Crystal; System; Functional; Remark; E_B(Cl 2p3/2) − E_B(Cl 2p3/2, Cl bonded to Si in SiH2Cl2 gas) [eV]
bare InP(110); Cl atom (bonded to In of the surface) of reacted SiH2Cl2 (split into ClH2Si (on P) and Cl (on In)), coverage 0.68 per nm²; HSE06 ΔSCF on r2SCAN+rVV10 geometries; "not checked against measurements; other products may be lower"; -3.91